Relaxed structures from a DFT study of one impact of a neutral 25 eV Ar atom on Ge(100)-(2×1), with one Cl on each dimer atom; incident along the normal, aimed at a point 0.1 Å from the highest atom, on a line that passes 0.10 Å from Cl 2.0 Å above the top and 0.69 Å from Ge at the top

They can include metastable forms, forms that only their symmetry keeps from distorting, and reference structures, such as a clean host or a free molecule. Many lattices were held, and may come from another functional. Learned potentials proposed many of the starting structures, and made any amorphous part.

A slab after an impact (16 Cl, 144 Ge and 32 H atoms), relaxed in r2SCAN with the first 64 atoms held:
192
Lattice="11.3135 11.3135 0 -11.3135 11.3135 0 0 0 28.1" pbc="T T F"
H -0.846 1.982 2
H 0.846 3.674 2
H -3.676 4.809 2.005
H 1.982 4.811 2
H -1.98 6.505 2.005
H 3.675 6.503 2
H -6.503 7.639 2
H -0.848 7.637 2.005
H 4.811 7.639 2
H -4.811 9.331 2
H 0.848 9.333 2.005
H 6.503 9.331 2
H -9.333 10.465 2.005
H -3.675 10.467 2
H 1.98 10.465 2.005
H 7.639 10.467 2
H -7.637 12.162 2.005
H -1.982 12.16 2
H 3.676 12.162 2.005
H 9.331 12.16 2
H -6.505 13.294 2.005
H -0.846 13.296 2
H 4.809 13.294 2.005
H -4.809 14.99 2.005
H 0.846 14.988 2
H 6.505 14.99 2.005
H -3.676 16.122 2.005
H 1.982 16.124 2
H -1.98 17.818 2.005
H 3.675 17.816 2
H -0.848 18.951 2.005
H 0.848 20.647 2.005
Ge 0 2.828 2.937
Ge -2.828 5.657 2.937
Ge 2.828 5.657 2.937
Ge -5.657 8.485 2.937
Ge 0 8.485 2.937
Ge 5.657 8.485 2.937
Ge -8.485 11.313 2.937
Ge -2.828 11.313 2.937
Ge 2.828 11.313 2.937
Ge 8.485 11.313 2.937
Ge -5.657 14.142 2.937
Ge 0 14.142 2.937
Ge 5.657 14.142 2.937
Ge -2.828 16.97 2.937
Ge 2.828 16.97 2.937
Ge 0 19.799 2.937
Ge 1.414 1.414 4.351
Ge -1.414 4.243 4.351
Ge 4.243 4.243 4.351
Ge -4.243 7.071 4.351
Ge 1.414 7.071 4.351
Ge 7.071 7.071 4.351
Ge -7.071 9.899 4.351
Ge -1.414 9.899 4.351
Ge 4.243 9.899 4.351
Ge 9.899 9.899 4.351
Ge -4.243 12.728 4.351
Ge 1.414 12.728 4.351
Ge 7.071 12.728 4.351
Ge -1.414 15.556 4.351
Ge 4.243 15.556 4.351
Ge 1.414 18.384 4.351
Ge 0.006 5.64 5.728
Ge 2.826 8.494 5.735
Ge -5.658 11.305 5.725
Ge 8.479 14.142 5.75
Ge -2.826 14.161 5.732
Ge -5.665 5.666 5.771
Ge 5.659 5.665 5.764
Ge -8.487 8.486 5.751
Ge -2.853 8.498 5.753
Ge 8.47 8.501 5.771
Ge -0.008 11.339 5.761
Ge 5.648 11.317 5.751
Ge -8.476 14.122 5.758
Ge 2.82 14.153 5.775
Ge -0.023 16.989 5.76
Ge 0.001 22.622 5.773
Ge 1.402 4.229 7.139
Ge -1.441 7.034 7.095
Ge 4.221 7.087 7.149
Ge 1.415 9.896 7.132
Ge -7.054 12.687 7.145
Ge -7.059 7.119 7.182
Ge -4.255 9.943 7.159
Ge 7.035 9.91 7.182
Ge 4.236 12.699 7.175
Ge 9.873 12.73 7.169
Ge -1.42 12.785 7.155
Ge 7.045 15.517 7.166
Ge -4.207 15.565 7.155
Ge 1.411 15.604 7.175
Ge -1.434 18.393 7.195
Ge 1.416 21.181 7.184
Ge -2.854 5.646 8.538
Ge 2.807 5.66 8.522
Ge -0.041 8.469 8.452
Ge -2.86 11.389 8.54
Ge -5.604 14.101 8.5
Ge -0.032 2.856 8.563
Ge 5.613 8.489 8.595
Ge -5.667 8.57 8.612
Ge -8.459 11.283 8.574
Ge 2.843 11.259 8.593
Ge 8.46 11.317 8.591
Ge 5.665 14.076 8.61
Ge -0.007 14.187 8.584
Ge -2.849 16.982 8.629
Ge 2.849 17.013 8.586
Ge 0.015 19.766 8.628
Ge -1.451 9.904 9.792
Ge -7.023 15.522 9.805
Ge 1.412 1.412 9.885
Ge -4.233 7.102 9.915
Ge 1.331 7.072 9.877
Ge 1.401 12.695 9.908
Ge 4.251 15.545 9.934
Ge -1.477 4.248 9.997
Ge 6.981 7.057 10.013
Ge 9.868 9.887 9.97
Ge 4.216 9.843 10.103
Ge -7.046 9.984 10.131
Ge 7.062 12.665 10.108
Ge -4.228 12.78 10.052
Ge -1.387 15.608 10.065
Ge 1.488 18.409 10.098
Ge 2.856 2.867 11.197
Ge -0.033 11.217 11.229
Ge 0.013 0.034 11.295
Ge -5.633 5.674 11.297
Ge -2.789 8.545 11.273
Ge 2.822 14.098 11.301
Ge 5.54 5.581 11.381
Ge -0.088 5.74 11.366
Ge 2.671 8.396 11.437
Ge 8.461 8.459 11.371
Ge -2.82 2.835 11.497
Ge -2.795 14.19 11.475
Ge 0.092 16.968 11.521
Ge -8.443 8.549 11.581
Ge 5.673 11.196 11.593
Ge -5.634 11.461 11.59
Ge 1.66 4.521 12.522
Ge 3.468 6.376 12.589
Ge -1.406 12.605 12.695
Ge -1.248 1.492 12.819
Ge -4.212 4.366 12.816
Ge -1.222 7.412 12.782
Ge 1.037 9.634 12.78
Ge -4.115 9.931 12.801
Ge 4.17 12.702 12.799
Ge -1.267 18.554 12.796
Ge -6.963 7.028 12.874
Ge -9.851 10.139 12.878
Ge -7.046 13.102 12.916
Ge 1.508 15.457 12.912
Ge -4.176 15.668 12.888
Ge 7.127 9.723 13.026
Ge 2.23 11.561 13.943
Ge 0.514 13.425 13.94
Ge 0.691 2.663 13.99
Ge -3.163 6.352 14.03
Ge -5.047 8.045 14.035
Ge 9.08 10.906 14.114
Ge -8.925 12.092 14.096
Ge 5.19 14.63 14.078
Ge 3.411 16.434 14.12
Ge -2.945 17.418 14.087
Ge -0.407 20.457 14.101
Ge -2.547 11.117 14.281
Ge -6.053 15.03 14.326
Ge 6.574 7.736 14.618
Ge 4.58 6.185 14.675
Cl -4 12.487 15.198
Cl -2.198 16.45 15.877
Cl 0.12 3.221 15.996
Cl 2.911 11.168 15.97
Cl -2.754 5.809 16.08
Cl -5.493 8.582 16.08
Ge -0.728 10.609 16.113
Cl -8.568 11.526 16.148
Cl 8.718 11.531 16.146
Cl -0.211 13.28 16.083
Cl 5.719 14.088 16.094
Cl 0.011 19.803 16.115
Cl 2.887 16.9 16.162
Cl 3.396 6.49 16.45
Cl -6.02 14.504 16.436
Cl 6.826 8.459 16.638
Cl -2.067 10.72 17.833
